First-principles data

According to r2SCAN shifted to the HSE06 gap, ZrO₅Se (space group C2/c) has a refractive index at long wavelengths of 1.81, an electronic permittivity of 3.29, a refractive index at 589 nm of 1.84, a birefringence at long wavelengths of 0.233, a birefringence at 589 nm of 0.258 and a Abbe number of 37.
According to r²SCAN, InMg₂Ba (space group P4/nmm) has a volume of 32.9 Å³ per atom.
At the r²SCAN level, Na₄VO₅H (space group Pnma) shows a nearest neighbours (O–H) of 0.96 Å, a nearest neighbours (V–O) of 1.71 Å and a nearest neighbours (Na–O) of 2.29 Å.
At the r2SCAN+rVV10 level, Sc5HfSb6 (space group C2/m) shows a field gradient Vzz (Hf) of 0.37 ×10²¹ V/m², a field gradient's asymmetry (Hf) of 0.43, a quadrupole coupling size (Hf) of 30.0 MHz and a highest NQR line (Hf) of 6.31 MHz.